formula; space group; method; mean atomic volume [Å3/atom]
AuLaSi; No. 194; DFT (PBE); 23.6
Mg₂Li₃SbTe₂; No. 160; r2SCAN meta-GGA; 25.7
YLiK₂F₆; No. 225; r2SCAN meta-GGA; 14.7
Pb₄Rh₄Sr₃; No. 139; DFT (PBE); 26.3
NbBrCl; No. 148; HSE06+D3; 22.5
ThSiN; No. 166; r2SCAN+D4; 19.1
dicalcium silicide; No. 194; r2SCAN meta-GGA; 25.9
Hg₂CaF₆; No. 139; r2SCAN+rVV10; 13.8
ThCu2Sn2; P4/nmm; r2SCAN meta-GGA; 20.8
InScCsF₇; No. 51; r2SCAN meta-GGA; 15.4
ZrAuGa; P-6m2; r2SCAN+rVV10; 18.3
EuScBi; I4/mmm; r2SCAN+rVV10; 29.5